First-principles data

| Crystal | Space group | Method | Result |
|---|---|---|---|
| Ta2Nb2PN3 | C2 | PBEsol | mean distance from P to its 6 nearest neighbours 2.361 Å; mean distance from N to its 6 nearest neighbours 2.288 Å |
| CoNiAsP | Pmm2 | PBEsol | mean distance from P to its 6 nearest neighbours 2.322 Å |
| ordered NbAs0.25P0.75 | C2 | PBEsol | mean distance from P to its 6 nearest neighbours 2.536 Å; mean distance from As to its 6 nearest neighbours 2.565 Å |